{"compound": "Nb3Ir3As4", "space_group": "R3m", "method": "r²SCAN", "calculated density [g/cm^3]": 9.92, "atomization energy per atom [eV atom⁻¹]": 5.64}
{"compound": "Li2CaZn2As2", "space_group": "R-3m", "method": "r²SCAN", "calculated density [g/cm^3]": 4.50, "atomization energy per atom [eV atom⁻¹]": 2.72}
{"compound": "Cs2SrSb2O7", "space_group": "C2/c", "method": "r²SCAN", "calculated density [g/cm^3]": 4.76, "atomization energy per atom [eV atom⁻¹]": 4.23}
{"compound": "CaCrO4", "space_group": "I41/amd", "method": "r²SCAN", "calculated density [g/cm^3]": 3.17, "ΔE vs. competing phases [meV per atom]": -173, "atomization energy per atom [eV atom⁻¹]": 5.35, "measured": "density 3.14 g/cm³ (chromatite)"}
{"compound": "HfZnAs2", "space_group": "P3m1", "method": "r²SCAN+rVV10", "calculated density [g/cm^3]": 7.69, "atomization energy per atom [eV atom⁻¹]": 4.24, "DOS at EF [per eV per atom]": 0.102}
{"compound": "Na2Ni3S4", "space_group": "Fmmm", "method": "r²SCAN", "calculated density [g/cm^3]": 3.58, "atomization energy per atom [eV atom⁻¹]": 3.85}
{"compound": "PbZnF6", "space_group": "R-3", "method": "r²SCAN+rVV10", "calculated density [g/cm^3]": 6.07, "ΔE vs. competing phases [meV per atom]": -22, "atomization energy per atom [eV atom⁻¹]": 3.58}
{"compound": "BaIrIn5", "space_group": "P4/mmm", "method": "r²SCAN", "calculated density [g/cm^3]": 8.27, "ΔE vs. competing phases [meV per atom]": 93, "atomization energy per atom [eV atom⁻¹]": 3.39, "DOS at EF [per eV per atom]": 0.32}